Calculated properties

At the r2SCAN level, a vacancy of O next to a vacancy of O in beta-Ga2O3 in C2/m (charge 0, on the O site with 3 Ga at 1.84 to 1.94 Å) (remark: the vacancy's electrons may be shared out unevenly) shows a Bader charge of Ga (mean over 4 atoms 2.2 Å from the defect's centre) of 1.32 e, a Bader charge of O (mean over 4 atoms 2.4 Å from the defect's centre) of -1.29 e, a Bader charge of Ga (mean over 2 atoms 2.5 Å from the defect's centre) of 1.88 e, a Bader charge of O (mean over 4 atoms 3.8 Å from the defect's centre) of -1.31 e, a Bader charge of O (mean over 4 atoms 4.0 Å from the defect's centre) of -1.31 e and a Bader charge of O (mean over 2 atoms 4.2 Å from the defect's centre) of -1.31 e.

According to r2SCAN, a gallium monovacancy in GaN (gallium nitride) (charge -3, atom: Ga with 4 N at 1.85 to 1.99 Å, 3.1 Å from the defect) has a Bader charge of Ga (ground state) of 1.61 e and a change in the Bader charge of Ga (from the perfect crystal) of 0.00 e.

According to r2SCAN on r2SCAN+rVV10 geometries, a surface Ga atom (bonded to 4 O; 2.0 Å below the surface's top heavy atom; one of 2 alike) of amorphous InGaZnO4 surface with OH at an areal density of 6.9 nm⁻² (remark: one small patch, and a learned potential made the glass; the surface is metastable, as it has a lower form) has a Bader charge of Ga (ground state) of 1.88 e, a Bader charge of Ga (with the core hole, counting its charge) of 2.28 e and a range of the initial-state Ga 2p3/2 shifts over the like atoms (highest less lowest) of 0.07 eV.